| Crystal | Space group | Case | Functional | Remark | Result |
|---|---|---|---|---|---|
| cubic Sr2ZrHfO6 | Fm-3m | - | LDA+U | - | theoretical bandgap energy 3.45 eV |
| hexagonal AsS2 | P63/mmc | - | PET-OMat-S (machine-learned potential) | doubtful: it includes the strain energy of another functional's geometry | total energy with respect to the C2/m structure 352.8 meV/atom |
| tetragonal Mn2SnSe4 | I-42m | - | PET-OMat-S (machine-learned potential) | doubtful: it relaxed to a cell whose proportions differ from the given one's by over 8% | ΔHf -0.39 eV per atom |
| cubic ZrB12 | Fm-3m | -1.2% biaxial strain in the (111) plane | GGA-PBEsol | - | DOS within ~0.4 eV of EF 0.099 states/eV per atom; strain-induced change in total energy 4.543 meV/atom; ⟨σ∥⟩ (tension positive) -8.085 GPa |
| orthorhombic Cd2HgS2Te | Imm2 | - | vdW-DF | doubtful: it includes the strain energy of another functional's geometry | ΔHf -0.46 eV per atom |
| tetragonal Rb3RhO4 | I4/mmm | on the lattice of Cs3RhO4 | HSE | - | maximum atom-resolved spin moment 0.921 μ_B |
| trigonal ordered ZnS0.25Te0.75 | P3m1 | - | WC | - | electron band mass 0.11 m_0 |
| Cd4STe3 | R3m | - | GGA-PBEsol | doubtful: the gap is so narrow that the bands may be inverted | directionally averaged hole effective mass (harmonic mean) 0.104 m_0 |
| orthorhombic Ni2Ru3 | Immm | - | GGA-PBEsol | - | bulk modulus B 293 GPa |
| rhombohedral FeCu2Al4 | R3m | - | MACE-MPA-0 (machine-learned potential) | - | ΔHf -0.25 eV per atom |
| monoclinic GeCu3O4 | Pc | - | r²SCAN | - | net spin moment 0.13 μ_B/atom |
| monoclinic C10H4F3NO2S | P21/c | - | rVV10 | - | lowest q = 0 optical phonon frequency ν_opt (minus sign if imaginary) 16.41 cm-1 |